When the reaction Ru(C2H5)Cp(CO)2(g) + 8 O2(g) → Ru(s) + 9 CO2(g) + 5 H2(g) is calculated with optB88-vdW//rev-vdW-DF2 (remark: this method missed its lab check, putting depositions too far uphill), the electronic reaction energy ΔE_r is -32.26 eV, the Gibbs free energy of reaction at 200 °C and 1 bar partial pressure of each gas is -35.44 eV, the Gibbs free energy of reaction at 300 °C and 1 bar partial pressure of each gas is -35.96 eV and the Gibbs free energy of reaction at 400 °C and 1 bar partial pressure of each gas is -36.50 eV.
We ran optB88-vdW//rev-vdW-DF2 on the reaction Mo(CO)6(g) → Mo(s) + 6 CO(g) (remark: this method missed its lab check, putting depositions too far uphill) and found that its electronic reaction energy ΔE_r is 5.06 eV, its Gibbs free energy of reaction at 200 °C and 1 bar partial pressure of each gas is 1.31 eV, its Gibbs free energy of reaction at 300 °C and 1 bar partial pressure of each gas is 0.59 eV and its Gibbs free energy of reaction at 400 °C and 1 bar partial pressure of each gas is -0.11 eV.
When the reaction Rh(acac)(cod)(g) + 1/18 (CH3)3CNH2(g) → Rh(s) + 25/18 CH3CCH(g) + CH2CO(g) + 3 C2H4(g) + 1/18 HCN(g) + CO(g) (acac: acetylacetonate, cod: 1,5-cyclooctadiene) is calculated with rev-vdW-DF2 (remark: this method missed its lab check, putting depositions too far uphill), the electronic reaction energy ΔE_r is 6.88 eV, the Gibbs free energy of reaction at 200 °C and 1 bar partial pressure of each gas is 1.71 eV, the Gibbs free energy of reaction at 300 °C and 1 bar partial pressure of each gas is 0.75 eV and the Gibbs free energy of reaction at 400 °C and 1 bar partial pressure of each gas is -0.20 eV.
We ran r2SCAN+rVV10//rev-vdW-DF2 on the reaction Ir(acac)(CO)2(g) → Ir(s) + CH3C(O)CHCCH2(g) + 1/2 CO2(g) + 3/2 CO(g) + 1/2 H2O(g) (acac: acetylacetonate) (remark: this method missed its lab check, putting depositions too far uphill) and found that its electronic reaction energy ΔE_r is 2.88 eV, its Gibbs free energy of reaction at 200 °C and 1 bar partial pressure of each gas is 0.77 eV, its Gibbs free energy of reaction at 300 °C and 1 bar partial pressure of each gas is 0.37 eV and its Gibbs free energy of reaction at 400 °C and 1 bar partial pressure of each gas is -0.02 eV.